Formula & Case & Functional & Remark & q_Al (IAO, ground state) [e] \\
\hline
a-Al$_2$O$_3$/($\bar{2}$01) β-Ga$_2$O$_3$ heterostructure & Al atom (bonded to 4 O at 1.75 to 1.83 Å; 2.4 Å from the defect's centre; 2.3 Å into the amorphous Al2O3 from the interface) at an O vacancy with added 2 H (charge +2; 0.6 Å into the amorphous Al2O3 from the interface) in a stack & DFT-HSE06 & one small model of the interface; the glass has partly ordered; atoms move off their sites & 1.30 \\